Simulation summary

MoSTe, W atom occupying a Mo lattice site (8-fold site) in a sheet, 1 in 12 by r²SCAN -> ΔE_sub 0.5 eV
Y3Sc3In2N8 [R-3m], O substituting for N (site 3 of 4), 1 in 24 by r2SCAN+D3(BJ)-ATM -> ΔE_sub -2.9 eV
tetragonal FePt3 [P4/mmm], W atom occupying a Fe lattice site, 1 in 8 by OFR2 (remark: doubtful: it includes the strain energy of another functional's geometry) -> ΔE_sub -0.5 eV
tetragonal MgY2ScC [P4/mmm], Cd atom occupying a Sc lattice site, 1 in 6 by r²SCAN -> ΔE_sub 1.0 eV